Computed values

| compound | symmetry | functional | result |
|---|---|---|---|
| Mg5IrAu2 | Pbam | DFT-r2SCAN | iridium 5d density of states at the Fermi energy per eV per iridium atom 0.32; gold 5d density of states at the Fermi energy per eV per gold atom 0.026 |
| Ba2ZnGe2 | C2/m | DFT-r2SCAN | barium 5d density of states at the Fermi energy per eV per barium atom 0.62; zinc 3d density of states at the Fermi energy per eV per zinc atom 0.006; germanium 4s density of states at the Fermi energy per eV per germanium atom 0.024; germanium 4p density of states at the Fermi energy per eV per germanium atom 0.24 |
| GaHf3N2 | P63/mmc | DFT-r2SCAN | gallium 4s density of states at the Fermi energy per eV per gallium atom 0.011; gallium 4p density of states at the Fermi energy per eV per gallium atom 0.092; hafnium 5d density of states at the Fermi energy per eV per hafnium atom 0.60; nitrogen 2p density of states at the Fermi energy per eV per nitrogen atom 0.080 |
| Ti2PTe | R3m | DFT-r2SCAN | titanium 3d density of states at the Fermi energy per eV per titanium atom 1.15; phosphorus 3p density of states at the Fermi energy per eV per phosphorus atom 0.056; tellurium 5s density of states at the Fermi energy per eV per tellurium atom 0.017; tellurium 5p density of states at the Fermi energy per eV per tellurium atom 0.11 |
| CaSc4Sb5 | Immm | r2SCAN+rVV10 | calcium 3d density of states at the Fermi energy per eV per calcium atom 0.12; scandium 3d density of states at the Fermi energy per eV per scandium atom 0.17; antimony 5s density of states at the Fermi energy per eV per antimony atom 0.003; antimony 5p density of states at the Fermi energy per eV per antimony atom 0.27 |
| La4GaSe3 | Pm-3m | r2SCAN+rVV10 | lanthanum 5d density of states at the Fermi energy per eV per lanthanum atom 0.38; lanthanum 4f density of states at the Fermi energy per eV per lanthanum atom 0.077; gallium 4s density of states at the Fermi energy per eV per gallium atom 0.003; gallium 4p density of states at the Fermi energy per eV per gallium atom 0.25; selenium 4p density of states at the Fermi energy per eV per selenium atom 0.027 |
| LaPtAuCd2 | I4mm | DFT-r2SCAN | lanthanum 5d density of states at the Fermi energy per eV per lanthanum atom 0.89; lanthanum 4f density of states at the Fermi energy per eV per lanthanum atom 0.11; platinum 5d density of states at the Fermi energy per eV per platinum atom 0.19; gold 5d density of states at the Fermi energy per eV per gold atom 0.066; cadmium 4d density of states at the Fermi energy per eV per cadmium atom 0.006 |
| WMo | Imma | DFT-r2SCAN | tungsten 5d density of states at the Fermi energy per eV per tungsten atom 0.33; molybdenum 4d density of states at the Fermi energy per eV per molybdenum atom 0.44 |